Relaxed structures from a DFT study of randomly placed W atoms on Al sites in NiAl (Pm-3m); 2.8 per 100 lattice sites, or 6% of the Al sites

They can include metastable forms, forms that only their symmetry keeps from distorting, and reference structures, such as a clean host or a free molecule. Many lattices were held, and may come from another functional. Learned potentials proposed many of the starting structures, and made any amorphous part.

A periodic cell (100 Al, 106 Ni and 6 W atoms), relaxed in PBEsol with the lattice free:
212
Lattice="0.0032 -11.4606 5.7457 2.8745 -5.7241 -11.4774 14.3774 2.8605 2.8714" pbc="T T T"
Al 4.299 -7.15 -10.071
Ni 2.844 -8.576 -8.632
Ni 5.731 -8.592 -8.639
Ni 2.872 -5.693 -8.634
Ni 5.739 -5.72 -8.623
Ni 8.629 -5.72 -8.627
Ni 11.518 -5.717 -8.607
Al 4.305 -12.876 -7.168
Al 4.256 -10.072 -7.232
Al 7.193 -10.022 -7.2
W 4.285 -7.151 -7.22
Al 7.199 -7.19 -7.187
Al 10.103 -7.157 -7.218
Al 12.953 -7.161 -7.189
Al 4.321 -4.263 -7.173
Al 7.177 -4.292 -7.17
W 10.063 -4.287 -7.182
Al 12.955 -4.285 -7.176
Al 15.803 -4.282 -7.185
Ni 5.604 -8.646 -5.884
Ni 8.764 -8.622 -5.871
Ni 2.856 -8.608 -5.768
Ni 11.531 -8.602 -5.762
Ni 14.354 -8.599 -5.751
Ni 8.633 -5.776 -5.753
Ni 11.517 -5.723 -5.752
Ni 2.87 -14.304 -5.734
Ni 5.75 -14.283 -5.724
Ni 2.84 -11.472 -5.742
Ni 11.525 -11.45 -5.741
Ni 5.746 -11.41 -5.738
Ni 8.636 -11.389 -5.744
Ni 5.742 -5.781 -5.747
Ni 2.877 -5.716 -5.731
Ni 14.377 -5.732 -5.746
Ni 8.63 -2.862 -5.741
Ni 11.487 -2.865 -5.739
Ni 14.38 -2.855 -5.747
Ni 2.871 -2.846 -5.712
Ni 5.759 -2.844 -5.73
Al 4.318 -15.721 -4.303
Al 7.189 -15.721 -4.306
Al 4.315 -12.862 -4.298
Al 10.061 -12.858 -4.299
Al 12.944 -12.878 -4.299
Al 7.195 -12.814 -4.302
Al 4.288 -10.024 -4.296
Al 10.09 -10.008 -4.301
Al 12.941 -10.023 -4.302
Al 15.8 -10.027 -4.305
W 7.191 -9.857 -4.292
W 7.171 -7.349 -4.298
Al 4.297 -7.194 -4.291
Al 10.076 -7.186 -4.311
Al 12.94 -7.168 -4.306
Al 15.794 -7.178 -4.315
Al 7.189 -4.351 -4.297
W 1.436 -4.288 -4.282
Al 4.334 -4.303 -4.289
Al 10.059 -4.323 -4.293
Al 12.945 -4.302 -4.3
Al 15.798 -4.289 -4.308
Al 10.069 -1.436 -4.291
Al 12.945 -1.437 -4.297
Al 15.816 -1.421 -4.308
Ni 2.878 -14.297 -2.867
Ni 5.76 -14.28 -2.87
Ni 8.624 -14.306 -2.85
Ni 11.507 -14.307 -2.855
Ni 14.393 -14.309 -2.867
Ni 17.247 -14.293 -2.866
Ni 2.857 -11.468 -2.853
Ni 5.746 -11.407 -2.852
Ni 8.638 -11.385 -2.851
Ni 11.522 -11.449 -2.859
Ni 14.378 -11.449 -2.865
Ni 14.366 -8.603 -2.863
Ni 5.754 -5.79 -2.853
Ni 8.622 -5.805 -2.863
Ni 11.519 -5.746 -2.865
Ni 14.384 -5.747 -2.869
Ni 5.766 -2.879 -2.856
Ni 8.633 -2.888 -2.867
Ni 11.495 -2.878 -2.864
Ni 14.376 -2.86 -2.853
Ni 2.853 -8.614 -2.83
Ni 11.533 -8.597 -2.841
Ni 2.855 -5.722 -2.846
Ni 2.869 -2.871 -2.849
Ni 5.606 -8.614 -2.715
Ni 8.758 -8.589 -2.737
Al 4.316 -12.883 -1.419
Al 7.192 -12.862 -1.428
Al 10.068 -12.866 -1.425
Al 12.95 -12.884 -1.426
Al 15.811 -12.87 -1.428
Al 4.268 -10.061 -1.373
Al 1.427 -10.036 -1.414
Al 7.194 -10.011 -1.402
Al 10.11 -10.046 -1.384
Al 12.95 -10.032 -1.419
Al 15.81 -10.026 -1.425
Al 1.426 -7.167 -1.417
Al 7.184 -7.19 -1.411
Al 12.96 -7.161 -1.426
Al 15.814 -7.17 -1.425
Al 4.271 -7.149 -1.384
Al 10.114 -7.146 -1.391
Al 1.427 -4.296 -1.404
Al 4.318 -4.305 -1.422
Al 7.198 -4.321 -1.439
Al 10.069 -4.319 -1.441
Al 12.943 -4.312 -1.433
Al 15.819 -4.321 -1.426
Al 7.199 -1.457 -1.433
Al 1.428 -1.423 -1.422
Al 4.308 -1.436 -1.424
Al 10.075 -1.446 -1.436
Al 12.923 -1.44 -1.428
Ni 2.856 -11.462 0.035
Ni 5.751 -11.465 0.028
Ni 8.634 -11.457 0.03
Ni 11.525 -11.462 0.028
Ni 14.379 -11.45 0.006
Ni 2.848 -8.601 0.035
Ni 5.725 -8.604 0.027
Ni 8.658 -8.594 0.025
Ni 11.542 -8.597 0.024
Ni 14.378 -8.598 0.01
Ni 2.863 -5.737 0.027
Ni 5.749 -5.729 0.014
Ni 8.633 -5.744 0.009
Ni 11.527 -5.739 0.015
Ni 14.389 -5.747 0.014
Ni 2.873 -2.869 0.013
Ni 5.76 -2.879 0.006
Ni 8.643 -2.889 -0.005
Ni 11.499 -2.886 0.003
Ni 14.382 -2.869 0.001
Ni 2.865 0.01 0.004
Ni 5.752 -0.005 -0.013
Ni 8.638 0.002 -0.021
Ni 11.507 0.001 0.003
Ni 14.365 -0.007 0.011
Al 7.193 -10.029 1.435
Al 1.421 -7.167 1.446
Al 4.309 -7.165 1.445
Al 7.196 -7.171 1.43
Al 10.086 -7.169 1.443
Al 12.953 -7.165 1.449
Al 1.414 -4.309 1.427
Al 4.311 -4.302 1.432
Al 7.203 -4.309 1.418
Al 10.08 -4.314 1.421
Al 12.946 -4.309 1.438
Al 4.311 -1.438 1.429
Al 7.207 -1.435 1.416
Al 10.077 -1.435 1.419
Al 12.936 -1.444 1.437
Al 10.072 1.443 1.43
Al 12.941 1.437 1.44
Al 1.43 -12.874 1.468
Al 4.316 -12.892 1.463
Al 7.195 -12.905 1.456
Al 1.428 -10.028 1.458
Al 4.299 -10.032 1.464
Al 10.085 -10.028 1.452
Al 12.955 -10.03 1.454
Al 15.812 -10.026 1.454
Ni 2.875 -5.751 2.846
Ni 5.76 -5.73 2.84
Ni 8.65 -5.736 2.843
Ni 5.778 -2.875 2.834
Ni 8.664 -2.878 2.828
Ni 5.76 -11.46 2.897
Ni 8.634 -11.454 2.889
Ni 11.516 -11.459 2.879
Ni 14.388 -11.469 2.896
Ni 2.865 -11.446 2.895
Ni 2.858 -8.584 2.88
Ni 5.759 -8.597 2.867
Ni 8.632 -8.598 2.876
Ni 11.528 -8.592 2.875
Ni 14.375 -8.59 2.89
Ni 11.509 -5.735 2.863
Ni 14.374 -5.736 2.884
Ni 11.499 -2.874 2.852
Ni 14.361 -2.888 2.882
Ni 11.507 -0.003 2.859
Ni 14.358 -0.003 2.874
Al 1.442 -10.01 4.32
Al 4.299 -10.012 4.317
W 7.193 -10.027 4.31
Al 10.091 -10.021 4.311
Al 12.943 -10.021 4.322
Al 10.08 -7.163 4.305
Al 12.94 -7.161 4.316
Al 4.312 -7.141 4.306
Al 7.194 -7.138 4.299
Al 7.24 -4.322 4.252
Al 10.076 -4.312 4.291
Al 12.922 -4.313 4.301
Al 12.926 -1.446 4.295
Ni 5.754 -8.57 5.726
Ni 8.628 -8.579 5.727
Ni 11.505 -5.737 5.75
Ni 14.338 -2.903 5.721
Ni 11.52 -8.589 5.76
Ni 14.373 -8.573 5.766
Ni 14.369 -5.73 5.756
Al 7.194 -10.014 7.173
Al 12.938 -7.153 7.186

A periodic cell (100 Al, 106 Ni and 6 W atoms), relaxed in PBEsol with the lattice free:
212
Lattice="-2.8642 5.7439 -11.4987 2.8676 -11.4858 -5.7492 -14.3524 -2.8776 0.0051" pbc="T T T"
Al -12.895 -7.176 -15.821
Al -10.057 -7.192 -15.805
Al -7.191 -7.195 -15.819
Al -4.292 -7.204 -15.81
Al -7.184 -4.315 -15.801
Al -4.308 -4.305 -15.814
W -1.412 -4.289 -15.831
Ni -11.501 -8.624 -14.371
Ni -8.611 -8.616 -14.362
Ni -8.613 -5.766 -14.36
Ni -5.758 -5.766 -14.389
Ni -14.332 -5.722 -14.402
Ni -11.482 -5.744 -14.372
Ni -2.836 -5.727 -14.414
Ni 0.01 -5.747 -14.409
Ni -14.331 -2.854 -14.376
Ni -11.466 -2.871 -14.377
Ni -8.613 -2.873 -14.374
Ni -5.757 -2.852 -14.398
Ni -2.85 -2.838 -14.412
Al -4.256 -7.19 -12.97
Al -1.441 -7.192 -12.957
Al -4.319 -4.266 -12.989
Al -1.398 -4.262 -12.977
Al -4.309 -1.421 -12.962
Al -1.416 -1.415 -12.955
Al -12.941 -10.059 -12.916
Al -10.061 -10.041 -12.921
Al -12.919 -7.184 -12.933
Al -10.069 -7.193 -12.927
W -7.167 -7.193 -12.923
Al -12.906 -4.303 -12.942
Al -10.045 -4.319 -12.936
Al -7.166 -4.313 -12.935
Al -15.773 -1.444 -12.944
Al -12.904 -1.442 -12.938
Al -10.043 -1.438 -12.942
Al -7.18 -1.437 -12.947
Al -7.173 1.43 -12.934
Al -4.295 1.427 -12.939
Ni -2.854 -8.753 -11.629
Ni -2.853 -5.606 -11.632
Ni -11.518 -8.615 -11.476
Ni -8.614 -8.594 -11.474
Ni -5.665 -8.593 -11.515
Ni -0.068 -8.62 -11.489
Ni -8.613 -5.768 -11.49
Ni -5.666 -5.776 -11.518
Ni -14.336 -5.728 -11.496
Ni -11.498 -5.748 -11.492
Ni -0.052 -5.738 -11.492
Ni -14.341 -2.874 -11.513
Ni -11.476 -2.885 -11.511
Ni -8.617 -2.886 -11.519
Ni -5.736 -2.852 -11.527
Ni -2.854 -2.841 -11.534
Ni -14.345 -0.015 -11.51
Ni -11.484 -0.01 -11.509
Ni -8.618 -0.008 -11.519
Ni -5.736 -0.008 -11.525
Ni -2.855 -0.016 -11.523
Ni -8.619 2.85 -11.496
Ni -5.725 2.837 -11.491
Ni -2.853 2.839 -11.508
Ni -14.343 2.859 -11.505
Ni -11.493 2.857 -11.504
Al -12.942 -7.188 -10.054
Al -10.054 -7.182 -10.051
W -1.619 -7.171 -10.059
Al -12.916 -4.309 -10.063
Al -10.045 -4.321 -10.064
Al -7.152 -4.321 -10.076
Al -4.283 -4.295 -10.075
Al -1.45 -4.284 -10.065
Al -15.778 -1.458 -10.068
Al -10.05 -1.45 -10.075
Al -12.918 -1.442 -10.07
Al -7.181 -1.449 -10.097
Al -4.288 -1.444 -10.086
Al -1.424 -1.441 -10.074
Al -15.78 1.416 -10.072
Al -12.922 1.428 -10.06
Al -10.054 1.42 -10.072
Al -7.175 1.413 -10.084
Al -4.283 1.407 -10.08
Al -4.286 4.273 -10.066
Al -12.985 -10.055 -10.047
Al -4.288 -10.062 -10.04
Al -10.059 -10.041 -10.043
Al -7.159 -10.035 -10.048
Al -7.109 -7.178 -10.042
W -4.122 -7.188 -10.048
Ni -5.739 -0.042 -8.655
Ni -5.715 2.824 -8.657
Ni -11.49 -11.466 -8.616
Ni -8.606 -11.472 -8.608
Ni -5.76 -11.491 -8.605
Ni -11.497 -8.613 -8.626
Ni -8.596 -8.605 -8.619
Ni -5.691 -8.622 -8.593
Ni -0.066 -8.604 -8.613
Ni -11.493 -5.756 -8.625
Ni -8.604 -5.753 -8.63
Ni -14.346 -5.739 -8.623
Ni -5.678 -5.74 -8.608
Ni -0.055 -5.728 -8.619
Ni -14.346 -2.873 -8.613
Ni -11.492 -2.881 -8.626
Ni -8.601 -2.882 -8.634
Ni -5.743 -2.848 -8.642
Ni -2.863 -2.846 -8.61
Ni -14.361 -0.012 -8.607
Ni -11.492 -0.012 -8.618
Ni -8.607 -0.03 -8.643
Ni -2.847 -0.032 -8.636
Ni -2.853 2.844 -8.641
Ni -8.622 2.863 -8.642
Ni -2.882 -8.75 -8.463
Ni -2.878 -5.594 -8.48
Al -10.044 -12.917 -7.189
Al -10.041 -10.033 -7.193
Al -7.176 -10.039 -7.179
Al 1.43 -10.037 -7.197
Al -12.92 -7.178 -7.181
Al -10.04 -7.177 -7.192
Al -7.158 -7.166 -7.188
Al -4.293 -7.17 -7.159
Al -1.466 -7.162 -7.171
Al 1.417 -7.157 -7.198
Al -12.919 -4.322 -7.177
Al -10.042 -4.32 -7.187
Al -7.168 -4.316 -7.189
W -12.917 -1.438 -7.175
Al -10.049 -1.446 -7.178
W -7.182 -1.446 -7.187
Al -4.294 -1.436 -7.181
Al -1.427 -1.431 -7.174
Al -10.041 1.425 -7.173
Al -7.186 1.393 -7.228
Al -4.271 1.383 -7.227
Al -1.445 1.432 -7.169
Al -4.334 -10.098 -7.127
Al -1.413 -10.09 -7.131
Al -4.333 -4.254 -7.139
Al -1.41 -4.256 -7.147
Ni -11.471 -11.467 -5.761
Ni -8.6 -11.479 -5.757
Ni -11.47 -8.598 -5.756
Ni -8.597 -8.605 -5.75
Ni -5.766 -11.5 -5.741
Ni -2.882 -11.521 -5.728
Ni 0.02 -11.509 -5.726
Ni -5.75 -8.613 -5.726
Ni -2.886 -8.625 -5.72
Ni 0.004 -8.588 -5.733
Ni -11.482 -5.75 -5.741
Ni -8.61 -5.746 -5.745
Ni -5.744 -5.734 -5.724
Ni -2.879 -5.699 -5.722
Ni -0.003 -5.722 -5.742
Ni -14.349 -2.872 -5.729
Ni -11.496 -2.887 -5.74
Ni -8.599 -2.878 -5.728
Ni 0.008 -2.866 -5.729
Ni -5.757 -2.844 -5.716
Ni -2.865 -2.847 -5.718
Ni -14.352 0 -5.731
Ni -11.495 -0.001 -5.731
Ni -8.608 -0.029 -5.721
Ni -5.74 -0.033 -5.744
Ni -2.863 -0.015 -5.723
Al -7.181 -10.056 -4.307
Al -10.033 -10.034 -4.322
Al -12.911 -7.178 -4.31
Al -10.041 -7.176 -4.314
Al -7.177 -7.174 -4.308
Al -4.315 -7.168 -4.31
Al -1.449 -7.158 -4.319
Al 1.447 -7.139 -4.326
Al -12.914 -4.314 -4.292
Al -10.048 -4.317 -4.3
Al -7.181 -4.307 -4.293
Al -4.314 -4.29 -4.29
Al -1.43 -4.292 -4.297
Al -12.923 -1.436 -4.281
Al -10.056 -1.447 -4.293
Al -7.178 -1.434 -4.271
Al -4.304 -1.435 -4.281
Al -1.429 -1.431 -4.29
Al -4.319 1.422 -4.288
Al -1.454 1.448 -4.289
Ni -11.476 -5.749 -2.871
Ni -8.616 -5.748 -2.873
Ni -5.75 -5.735 -2.873
Ni -2.881 -5.726 -2.89
Ni 0 -5.725 -2.886
Ni -14.352 -2.88 -2.85
Ni -11.481 -2.885 -2.853
Ni -8.62 -2.878 -2.851
Ni -2.862 -2.874 -2.858
Ni 0.006 -2.873 -2.865
Ni -2.866 -0.02 -2.857
Ni -5.741 -2.864 -2.842
Ni -5.736 -0.021 -2.823
Al -12.915 -4.322 -1.432
Al -10.05 -4.322 -1.434
Al -7.186 -4.312 -1.434
Al -7.19 -1.451 -1.42
Al -4.303 -1.459 -1.413
Al -1.428 -1.453 -1.427
Al -10.053 -1.443 -1.429
Ni -14.35 -2.877 0

A periodic cell (100 Al, 106 Ni and 6 W atoms), relaxed in PBEsol with the lattice free:
212
Lattice="-0.0001 -5.7431 11.5115 -8.6055 8.61 5.7536 -11.4761 -8.6122 -2.8765" pbc="T T T"
Al -12.92 -7.18 -1.427
Al -10.057 -7.181 -1.426
Ni -11.477 -8.618 0.005
Ni -14.36 -5.739 0.003
Ni -11.493 -5.74 0.011
Ni -8.606 -5.738 0.013
Ni -8.596 -2.878 0.018
Ni -5.73 -2.872 0.015
Ni -0.014 -0.004 0.014
Al -12.924 -7.171 1.434
Al -10.045 -7.176 1.435
Al -15.797 -4.298 1.44
Al -12.927 -4.303 1.439
Al -10.045 -4.301 1.438
Al -4.284 -4.31 1.44
Al -12.911 -1.44 1.438
Al -10.035 -1.434 1.443
Al -7.164 -1.433 1.443
Al -4.297 -1.432 1.446
Al -1.437 -1.436 1.447
Al -4.309 1.437 1.449
Al -7.162 -4.309 1.458
Ni -11.483 -8.614 2.859
Ni -8.608 -8.618 2.862
Ni -14.366 -5.723 2.861
Ni -11.474 -5.729 2.852
Ni -8.608 -5.74 2.866
Ni -5.725 -5.748 2.871
Ni -17.232 -2.875 2.886
Ni -14.356 -2.874 2.877
Ni -11.476 -2.875 2.864
Ni -8.6 -2.873 2.871
Ni -5.724 -2.871 2.877
Ni -2.869 -2.88 2.871
Ni -17.222 0.003 2.881
Ni -14.342 -0.014 2.879
Ni -11.457 -0.012 2.87
Ni -8.596 -0.003 2.869
Ni -5.743 0.007 2.876
Ni -2.878 0.001 2.874
Ni -8.598 2.876 2.875
Ni -5.747 2.876 2.879
W -12.93 -10.05 4.294
Al -10.046 -10.05 4.312
Al -10.044 -7.175 4.302
Al -7.165 -7.181 4.288
Al -12.927 -7.15 4.284
Al -15.795 -4.303 4.307
Al -12.916 -4.305 4.301
Al -10.036 -4.306 4.303
Al -7.163 -4.308 4.3
Al -4.297 -4.318 4.309
Al -18.656 -1.439 4.32
Al -15.792 -1.439 4.319
Al -12.907 -1.444 4.314
Al -10.029 -1.439 4.299
Al -7.165 -1.44 4.311
Al -4.306 -1.437 4.309
Al -1.444 -1.438 4.294
Al -15.776 1.414 4.338
Al -12.89 1.429 4.317
Al -10.026 1.432 4.309
Al -7.171 1.439 4.311
Al -4.315 1.446 4.308
Al -12.887 4.304 4.322
Al -10.03 4.309 4.32
Al -7.175 4.309 4.316
Ni -11.512 -11.487 5.747
Ni -14.336 -8.609 5.748
Ni -11.518 -8.603 5.731
Ni -8.588 -8.609 5.731
Ni -8.585 -5.756 5.737
Ni -5.743 -5.756 5.739
Ni -11.492 -5.74 5.742
Ni -14.361 -2.873 5.742
Ni -11.462 -2.866 5.742
Ni -8.598 -2.872 5.749
Ni -5.73 -2.879 5.738
Ni -2.87 -2.879 5.748
Ni -0.009 -2.867 5.748
Ni -11.464 -0.014 5.75
Ni -5.739 0.008 5.735
Ni -2.881 0.009 5.736
Ni -8.6 2.872 5.749
Ni -14.356 -5.72 5.758
Ni -17.222 -2.875 5.76
Ni -17.224 -0.014 5.769
Ni -14.346 -0.019 5.758
Ni -8.594 -0.01 5.754
Ni -14.335 2.866 5.772
Ni -11.45 2.868 5.752
Ni -5.755 2.876 5.755
Ni -11.456 5.746 5.757
Ni -8.605 5.747 5.754
Al -12.921 -10.062 7.215
Al -10.056 -10.047 7.196
Al -15.793 -7.177 7.194
W -12.916 -7.164 7.194
Al -10.042 -7.182 7.193
W -7.168 -7.177 7.19
Al -4.291 -7.178 7.193
Al -15.791 -4.3 7.196
Al -12.914 -4.288 7.189
Al -10.038 -4.323 7.193
Al -7.158 -4.301 7.193
Al -4.297 -4.315 7.187
Al -1.439 -4.33 7.189
Al -18.651 -1.444 7.19
Al -15.775 -1.442 7.189
Al -12.915 -1.446 7.186
W -10.028 -1.445 7.193
Al -7.144 -1.445 7.191
Al -4.32 -1.436 7.189
Al -15.775 1.423 7.193
Al -12.898 1.426 7.19
Al -10.029 1.44 7.189
Al -7.169 1.432 7.194
Al -4.318 1.441 7.188
Al -10.03 4.306 7.19
Al -7.18 4.307 7.193
Ni -14.345 -8.612 8.645
Ni -5.737 -8.612 8.643
Ni -11.489 -5.751 8.647
Ni -17.23 -5.744 8.624
Ni -14.349 -5.738 8.618
Ni -8.589 -5.746 8.646
Ni -5.729 -5.739 8.637
Ni -2.864 -5.75 8.644
Ni -17.218 -2.874 8.621
Ni -14.347 -2.868 8.631
Ni -11.472 -2.868 8.634
Ni -8.604 -2.872 8.632
Ni -5.723 -2.877 8.644
Ni -2.863 -2.879 8.629
Ni -14.338 -0.006 8.62
Ni -11.463 -0.006 8.622
Ni -8.598 -0.01 8.629
Ni -5.741 -0.004 8.642
Ni -11.458 2.866 8.628
Ni -8.602 2.871 8.63
Ni -5.751 2.88 8.632
Ni -8.605 5.739 8.626
Ni -11.497 -11.488 8.656
Ni -8.609 -11.495 8.658
Ni -11.509 -8.605 8.661
Ni -8.591 -8.607 8.659
Al -12.922 -10.052 10.088
W -7.163 -10.055 10.094
Al -10.056 -10.049 10.085
Al -15.79 -7.174 10.077
Al -12.925 -7.173 10.097
Al -10.043 -7.174 10.091
Al -7.16 -7.161 10.098
Al -4.293 -7.175 10.084
Al -18.656 -4.311 10.067
Al -15.784 -4.312 10.059
Al -12.908 -4.31 10.078
Al -10.033 -4.305 10.085
Al -7.163 -4.306 10.084
Al -4.297 -4.31 10.085
Al -1.44 -4.312 10.085
Al -15.78 -1.441 10.054
Al -12.898 -1.436 10.064
Al -10.032 -1.438 10.086
Al -7.167 -1.44 10.077
Al -4.306 -1.44 10.08
Al -12.897 1.43 10.062
Al -10.028 1.426 10.07
Al -7.169 1.43 10.072
Al -10.037 4.299 10.063
Al -7.18 4.3 10.068
Ni -14.36 -8.617 11.518
Ni -11.485 -8.614 11.528
Ni -17.224 -5.738 11.519
Ni -14.353 -5.737 11.532
Ni -11.466 -5.741 11.524
Ni -8.601 -5.73 11.533
Ni -5.73 -5.73 11.532
Ni -2.868 -5.745 11.528
Ni -17.203 -2.883 11.497
Ni -14.341 -2.881 11.503
Ni -11.465 -2.87 11.517
Ni -8.598 -2.87 11.523
Ni -5.735 -2.873 11.523
Ni -2.882 -2.883 11.535
Ni -14.34 -0.002 11.491
Ni -11.46 0 11.515
Ni -8.599 -0.004 11.521
Ni -5.743 -0.007 11.517
Ni -11.458 2.852 11.498
Ni -8.605 2.857 11.505
Al -15.778 -1.441 12.941
Al -7.178 1.434 12.949
Al -15.79 -7.192 12.955
Al -18.67 -4.304 12.954
W -15.781 -4.312 12.955
Al -12.891 -4.31 12.957
Al -10.036 -4.305 12.953
Al -7.169 -4.303 12.956
Al -12.891 -1.438 12.951
Al -10.029 -1.433 12.951
Al -7.172 -1.435 12.953
Al -4.312 -1.437 12.959
Al -10.038 1.431 12.952
Ni -14.336 -2.886 14.399
Ni -11.444 -2.866 14.389
Ni -11.455 0.001 14.395
Ni -8.601 0.002 14.394
Ni -5.75 -0.005 14.386
Ni -8.615 2.863 14.391
Al -10.037 1.436 15.831
Al -7.177 1.434 15.83
